formula; system; functional; average Sc-C bond distance [Å]; shortest non-bonded C...H distance between molecules [Å]; shortest intermolecular hydrogen–hydrogen contact distance [Å]; shortest intermolecular carbon–carbon contact distance [Å]
solid Sc(C5Me5)2(CH2SiMe3) (CH2SiMe3 has SMILES C[Si](C)(C)[CH2-]); molecular solid, space group: P21/c, formula units per primitive cell: 4; rev-vdW-DF2; 2.480; 2.51; 2.18; 3.53